First-principles data

## lanthanum titanium trioxide (LaTiO3) (No. 167), neutral interstitial He (He_i), 30-atom cell, from the pure elements
MACE-MPA-0 (machine-learned potential) results
defect formation energy: 0.49 eV

## NiSr2Ge (11-20) (No. 160), 6.3 Å film
r2SCAN results
surface energy γ: 0.72 J/m^2

## Al4Ti2Sc (No. 139), Hf incorporated on the Ti sublattice (Hf_Ti), 1 in 8
PET-MAD-S 1.6 (machine-learned potential) results
substitution energy: 0.28 eV

## Pb3Ga3Ge2SbO14 (P321), neutral Ga vacancy, 46-atom cell
DD-r²SCANH results
computed widest gap in the density of states around EF: 2.159 eV
computed energy of the lowest unoccupied state relative to the highest occupied state: 2.005 eV
total magnetization of the cell: 1 Bohr magnetons
highest spin moment of any atom: 0.252 Bohr magnetons

## AlCa3O (No. 221)
HSE06 results
formation energy per atom: -1.27 eV/atom

## MoZrN2 (No. 187), P incorporated on the N sublattice (P_N) (next to 3 Mo and 2 Zr), 1 in 16
rMS-RPBEl results
remark: doubtful: it includes the strain energy of another functional's geometry
substitution energy: 1.04 eV

## AlNiSc2, (110) thin film, about 9 Å thick, with Mg for the outermost Al
LDA results
work function φ: 3.44 eV

## Cd4HgSeTe4 (I-4)
r2SCAN results
a-axis lattice constant: 10.24 Å
cell length c: 6.477 Å
density ρ: 6.064 g/cm^3
mean NN distance: 2.756 Å
Cd–neighbour distance averaged over the 4 closest atoms: 2.797 Å

## tetragonal perovskite potassium niobium oxide, Hf incorporated on the Nb sublattice (Hf_Nb), 1 in 6
r2SCAN results
computed widest gap in the density of states around EF: 2.251 eV
computed energy of the lowest unoccupied state relative to the highest occupied state: 0.000 eV

## Lu2GeSiO7 (No. 8), neutral O vacancy (V_O) (site 1 of 5), 33-atom cell
HSE06 results
max. displacement of host atoms: 0.789 Å

## AlV4MgC2 (No. 187), Tl incorporated on the Al sublattice (Tl_Al), 1 in 4
v2-sregTM results
density of electronic states g(E) within roughly 0.4 eV on either side of the Fermi level: 0.636 states/eV per atom

## AlGa5In2P8 (No. 156), neutral antisite In on the Ga sublattice (In_Ga) (site 3 of 5), 48-atom cell, from the pure elements
PBEsol results
defect formation energy: 0.41 eV

## LuNaSe2 (11-20) (No. 166), 10.0 Å film
r2SCAN results
IP: 4.92 eV

## NiPdCo6 (No. 156)
HSE12s results
density of electronic states g(E) within roughly 0.4 eV on either side of the Fermi level: 0.335 states/eV per atom
spin polarization near the Fermi level: -35.11 %
highest spin moment of any atom: 2.267 Bohr magnetons

## Co2Ge3O8 (100) (No. 12), 4.8 Å film
r²SCAN+rVV10 results
electron affinity: 3.55 eV

## Ag5Au3O8 (P-1)
HSE06 results
remark: doubtful: it includes the strain energy of another functional's geometry
energy relative to the composition-weighted average of AuO and AgO in their C2/c forms: 6.244 meV atom⁻¹

## Sc6Mg2CO (No. 225), neutral C vacancy (V_C), 40-atom cell
LDA results
remark: doubtful: the average over energy may be far from the value at the Fermi level itself, and can even change the other way
density of electronic states g(E) within roughly 0.4 eV on either side of the Fermi level: 0.989 states/eV per atom

## Al4Fe8U (No. 12), neutral Fe vacancy (V_Fe) (site 1 of 2), 26-atom cell
PBEsol results
remark: doubtful
average outward movement of the atoms coordinating the defect site: -0.038 Å
max. displacement of host atoms: 0.109 Å

## C11b molybdenum digermanide, Si incorporated on the Ge sublattice (Si_Ge), 1 in 18
r2SCAN results
substitution energy: -0.43 eV

## Rh5FeMg4 (101) (No. 123), 9.0 Å film
MACE-MPA-0 (machine-learned potential) results
surface energy γ: 1.90 J/m^2

## Ag4BaAs2 (001) (No. 136), 10.7 Å film
vdW-DF2 results
work function φ: 3.77 eV

## Ba6O5F (010) (No. 12), 5.8 Å film
r²SCAN+D3(BJ) results
work function φ: 1.92 eV

## SnVMo2S8 (No. 156), In incorporated on the Mo sublattice (In_Mo) (site 1 of 2), 1 in 6
HSE06 results
remark: doubtful
total magnetization of the cell: 3.759 Bohr magnetons

## Sc5Ru4Rh (P4/mmm), (110) surface, 6.7 Å film
optB88-vdW results
remark: doubtful: it includes the strain energy of another functional's geometry
surface energy γ: 2.11 J/m^2